Task: estimate the HSE06 result for the (S_C–F_i) defect complex in 4H-silicon carbide (4H polytype, charge 0, spin 1/2, on the hexagonal site of C, about Cs symmetry, nucleus: Si with 3 C at 1.84 to 1.85 Å and 1 S at 2.16 Å, with the most spin) (remark: probably depends on the cell's size; the isotropic part lacks core polarization).
Answer: ²⁹Si A-tensor principal component of least magnitude -20.7 MHz, ²⁹Si hyperfine parameter A2 (principal values ordered by magnitude) -20.9 MHz and largest-magnitude principal component of A(²⁹Si) -83.4 MHz